Calculated properties

a-InZnO (In:Zn = 5:1), O atom (bonded to 3 In; 1.88 Å from the defect) at interstitial H (charge +1; as a hydroxyl; nearest metals In at 2.6 Å, In at 2.8 Å, In at 2.9 Å, In at 2.9 Å and In at 3.1 Å); HSE06 on r²SCAN geometries (remark: such values missed their lab check; a learned potential made the glass); electric quadrupole coupling constant C_Q of the O-17 nucleus: 4.27 MHz
In-Ga-Zn oxide (amorphous, 1:2:1 metal atomic ratio), O atom (bonded to 1 In, 1 Ga and 2 Zn; 2.81 Å from the defect) at an O vacancy holding one H (charge +1; as H on metal; the missing O was bonded to 2 In and 1 Ga; nearest metals Ga at 1.9 Å, In at 2.3 Å, In at 2.3 Å, Zn at 3.0 Å and In at 3.7 Å); HSE06 on r²SCAN geometries (remark: such values missed their lab check; a learned potential made the glass); electric quadrupole coupling constant C_Q of the O-17 nucleus: 4.06 MHz
non-crystalline InGaZnO4 formed by cooling at 270 kelvin per picosecond, O atom (bonded to 1 In and 2 Zn; 2.75 Å from the defect) at an O vacancy holding one H (charge -1; as H on metal; the missing O was bonded to 1 In, 1 Ga and 2 Zn; nearest metals Ga at 1.7 Å, Zn at 1.9 Å, In at 2.1 Å, Zn at 2.2 Å and Zn at 3.4 Å); DFT (r2SCAN) (remark: such values missed their lab check; a learned potential made the glass; metals trap two of the electrons, and in HSE06 such forms are almost never as stable as charge +1); electric quadrupole coupling constant C_Q of the O-17 nucleus: 2.84 MHz; quadrupolar asymmetry: 0.82
In-Ga-Zn oxide (amorphous, 2:1:3 metal atomic ratio), O atom (bonded to 1 In, 1 Ga and 2 Zn; 3.03 Å from the defect) at an O vacancy with one H 2.2 Å away (charge -1; as H on metal; the missing O was bonded to 1 Ga and 2 Zn; the metals nearest to the vacant site are In at 1.6 Å, In at 1.8 Å, Ga at 2.5 Å, Zn at 2.6 Å and Zn at 3.2 Å); LAK on r²SCAN geometries (remark: such values missed their lab check; a learned potential made the glass; the structure isn't a minimum in HSE06; metals trap two of the electrons, and in HSE06 such forms are almost never as stable as charge +1; includes a lasting rearrangement of the glass); electric quadrupole coupling constant C_Q of the O-17 nucleus: 2.50 MHz
a-InGaO (In:Ga = 1:2), O atom (bonded to 3 Ga at 1.88 to 1.96 Å), undefected host, quenched structure no. 3; DFT (r2SCAN) (remark: such values missed their lab check; a learned potential made the glass); electric quadrupole coupling constant C_Q of the O-17 nucleus: 6.34 MHz; quadrupolar asymmetry: 0.31
a-InZnO (In:Zn = 2:1), O atom (bonded to 3 In and 1 Zn at 2.03 to 2.38 Å), undefected host, quenched structure no. 3; HSE06 on r²SCAN geometries (remark: such values missed their lab check; a learned potential made the glass); electric quadrupole coupling constant C_Q of the O-17 nucleus: 2.40 MHz
In-Ga-Zn oxide (amorphous, 2:1:2 metal atomic ratio), O atom (bonded to 1 In, 1 Ga and 1 Zn; to 1 In, 1 Ga and 2 Zn without the defect; 2.46 Å from the defect) at an O vacancy holding two H (charge 0; as two H on metals; the missing O was bonded to 2 In and 1 Zn; nearest metals Zn at 2.0 Å, In at 2.1 Å, Zn at 2.9 Å, In at 3.1 Å and Zn at 3.4 Å); LAK on r²SCAN geometries (remark: such values missed their lab check; a learned potential made the glass; includes a lasting rearrangement of the glass); electric quadrupole coupling constant C_Q of the O-17 nucleus: 5.43 MHz
In-Ga-Zn oxide (amorphous, 3:2:1 metal atomic ratio), O atom (bonded to 2 In and 2 Ga; 2.54 Å from the defect) at an O vacancy (charge 0; the missing O was bonded to 3 In and 1 Ga; nearest metals In at 1.9 Å, In at 2.1 Å, In at 2.4 Å, Ga at 2.4 Å and Ga at 3.7 Å); LAK on r²SCAN geometries (remark: such values missed their lab check; a learned potential made the glass; it may ionize in a larger cell); electric quadrupole coupling constant C_Q of the O-17 nucleus: -3.25 MHz
amorphous Ga-Zn oxide (Ga:Zn = 5:1), O atom (bonded to 2 Ga and 1 Zn; 2.80 Å from the defect) at an O vacancy holding one H (charge +1; as H on metal; the missing O was bonded to 3 Ga; nearest metals Ga at 1.7 Å, Ga at 2.3 Å, Ga at 2.5 Å, Ga at 2.9 Å and Ga at 3.3 Å); DFT (r2SCAN) (remark: such values missed their lab check; a learned potential made the glass); electric quadrupole coupling constant C_Q of the O-17 nucleus: 5.00 MHz; quadrupolar asymmetry: 0.70
a-GaZnO (Ga:Zn = 2:1), O atom (bonded to 2 Ga and 2 Zn; 2.81 Å from the defect) at interstitial H (charge -1; as a hydroxyl; nearest metals Zn at 2.3 Å, Ga at 2.4 Å, Zn at 2.9 Å, Ga at 2.9 Å and Ga at 3.1 Å); HSE06 on r²SCAN geometries (remark: such values missed their lab check; a learned potential made the glass; metals trap two of the electrons; includes a lasting rearrangement of the glass); electric quadrupole coupling constant C_Q of the O-17 nucleus: 2.35 MHz
a-GaZnO (Ga:Zn = 1:1), O atom (bonded to 2 Ga and 1 Zn at 1.83 to 1.97 Å), undefected host, quenched structure no. 4; HSE06 on r²SCAN geometries (remark: such values missed their lab check; a learned potential made the glass); electric quadrupole coupling constant C_Q of the O-17 nucleus: 4.90 MHz
In-Ga-Zn oxide (amorphous, 1:3:6 metal atomic ratio), O atom (bonded to 4 Zn; 2.50 Å from the defect) at interstitial H (charge -1; as H on metal; nearest metals Zn at 1.6 Å, Zn at 1.7 Å, Zn at 2.8 Å, Zn at 2.8 Å and Ga at 2.9 Å); HSE06 on r²SCAN geometries (remark: such values missed their lab check; a learned potential made the glass; usually not the lowest form at this charge; includes a lasting rearrangement of the glass; the sign means little, as η is near 1); electric quadrupole coupling constant C_Q of the O-17 nucleus: -1.84 MHz